First-principles data

HISS run on ordered In₀.₅Ga₀.₅S (space group C2/c) finished: theoretical smallest valence-to-conduction band gap at the same k-point = 1.796 eV
GAM run on ZnGeO₃ ilmenite, point defect Cu_Ge, substituted fraction x = 1/8 finished: substitution energy = 5.47 eV
r2SCAN+D3(BJ)-ATM run on Sc₂Ti₂Sn₂O (space group I4/mmm), neutral point defect V_O, 35-atom simulation cell, with respect to the elemental phases finished: ΔE_f = 5.61 eV
PET-MAD-S 1.6 (machine-learned potential) run on InGa4AlP6 (space group C2), Cd substituting for In, 1 in 4 finished: substitution energy = 0.71 eV
r²SCAN run on Rb₂Li₂ZrTe₄ (space group C2), neutral point defect V_Li (site 2 of 2), 36 atoms per supercell (remark: doubtful: the moment doesn't fit the electron count, so bands are partly filled on this k-mesh) finished: total spin moment per cell = 0.500 μ_B, largest local magnetic moment (spin contribution) = 0.062 μ_B
PET-MAD-S 1.6+D3(BJ) (machine-learned potential) run on AlSCl (space group P3m1) finished: C44 = 6.46 GPa, Poisson's ratio (Voigt–Reuss–Hill average) = 0.275
r²SCAN run on V₄Pd₅, slab model of the (001) surface, thickness ≈ 7 Å, Ag substituted for the outermost Pd (remark: doubtful: this method may have relaxed the cell to another structure than the given one) finished: density of states N(E) averaged over approximately E_F ± 0.2 eV = 0.712 states/eV per atom
r2SCAN+D3(BJ) run on 2H beta-GaSe, point defect B_Se, substituted fraction x = 1/16 (remark: doubtful: the moment doesn't fit the electron count, so bands are partly filled on this k-mesh) finished: total spin moment per cell = 0.829 μ_B, largest local magnetic moment (spin contribution) = 0.075 μ_B
SevenNet-0 (machine-learned potential) run on ZrAuNi₄ (space group F-43m) finished: volume = 13.4 Å³ per atom
GGA-PBEsol run on PtGaSi (space group F-43m), neutral point defect V_Si, 48 atoms per supercell (remark: doubtful) finished: density of states N(E) averaged over approximately E_F ± 0.4 eV = 0.391 states/eV per atom
r²SCAN run on Mg₂CuInS₄ (100) (space group I-42m), thickness t = 5.6 Å finished: electron affinity (EA) = 3.73 eV
r2SCAN+SOC run on AuCu2AlS4 (space group I-42m), neutral Al vacancy, 32-atom cell finished: density of states N(E) averaged over approximately E_F ± 0.4 eV = 0.655 states/eV per atom
GGA-PBEsol run on Y₃Pt₂Zn₉ (space group C2/m), neutral point defect V_Y (next to 4 Pt and 12 Zn), 28 atoms per supercell (remark: doubtful: it relaxed to a cell whose proportions differ from the given one's by over 8%) finished: density of states N(E) averaged over approximately E_F ± 0.4 eV = 0.482 states/eV per atom
vdW-DF3-opt1 run on ordered Hf₀.₅Ti₁.₅Cu (110) (space group P4mm), thickness t = 8.4 Å finished: E_vac − E_F = 4.16 eV
LDA run on Ba₂MoO₄ (space group I4/mmm) (remark: doubtful: it includes the strain energy of another functional's geometry) finished: heat of formation = -2.89 eV per atom
HSE run on Ba₅Bi₃ (space group P6₃/mcm), point defect Te_Bi, substituted fraction x = 1/12 finished: density of states N(E) averaged over approximately E_F ± 0.4 eV = 0.343 states/eV per atom
GGA-PBEsol run on Hf₃PdNi₂Al₃ (space group P-62m) finished: heat of formation = -0.67 eV per atom
HSE run on ordered W₀.₆Mo₀.₄S₂, neutral point defect V_S (site 4 of 5) in a sheet, 30-atom simulation cell, with respect to the elemental phases finished: ΔE_f = 3.13 eV
r²SCAN run on Hf₃Zr₄TiN₈ (space group P3m1), point defect C_N (site 2 of 8), doped with 12.5% carbon finished: density of states N(E) averaged over approximately E_F ± 0.4 eV = 0.247 states/eV per atom
r2SCAN+D3(BJ) run on YSc₂In₃N₆ (space group P4/mmm) finished: theoretical largest gap near E_F = 0.705 eV, theoretical occupied-unoccupied gap = 0.705 eV
HSE run on Fe3Al2 (space group Fdd2), (010) surface, 6.1 Å film finished: theoretical VBM–CBM gap = 0.00 eV
sX-LDA run on Sr₃As₂ (010) (space group Immm), thickness t = 11.9 Å (remark: doubtful: it includes the strain energy of another functional's geometry) finished: surface energy σ = 0.46 J m⁻²
GGA-PBEsol run on Ru₂RhCo₃ (11-20) (space group P3m1), thickness t = 6.6 Å finished: E_vac − E_F = 4.55 eV
CHGNet 0.3.0 (machine-learned potential) run on U₂PtC₂ (110) (space group I4/mmm), thickness t = 4.9 Å finished: surface energy σ = 0.95 J m⁻²
optB86b-vdW run on Pd₉CuIn₂ (space group P4/mmm) finished: density of states N(E) averaged over approximately E_F ± 0.4 eV = 0.846 states/eV per atom
MACE-MPA-0+D3(BJ) (machine-learned potential) run on monoclinic InNbO₄, point defect Ga_Nb, substituted fraction x = 1/4 finished: substitution energy = 6.62 eV
LDA run on TiRhCoSn (110) (space group F-43m), thickness t = 4.4 Å (remark: not the ground state) finished: E_vac − E_F = 4.13 eV
LDA run on CsRbAg2S6 (space group C2) finished: hole effective mass (harmonic mean over directions) = 1.283 m_e
HSEsol run on Sc2C (space group P-3m1), (11-20) surface, 6.6 Å film finished: density of states N(E) averaged over approximately E_F ± 0.2 eV = 0.341 states/eV per atom
HSE run on LaOH (11-20) (space group R-3m), thickness t = 4.0 Å finished: film thickness t from the outermost nuclear positions = 2.039 angstrom, shortest interatomic distance = 2.207 angstrom
r²SCAN run on PdCu₃N (space group Pm-3m), point defect B_N, substituted fraction x = 1/7 finished: lattice constant a = 3.852 angstrom, mean dopant–neighbour distance over the 6 closest atoms = 1.954 angstrom, relative change in mean atomic volume = 0.636 %
r²SCAN run on Ti₃TaMn₂ (101) (space group P4/mmm), thickness t = 11.3 Å finished: density of states N(E) averaged over approximately E_F ± 0.2 eV = 0.790 states/eV per atom, spin polarisation in the vicinity of the Fermi level = -6.86 %, largest local magnetic moment (spin contribution) = 4.173 μ_B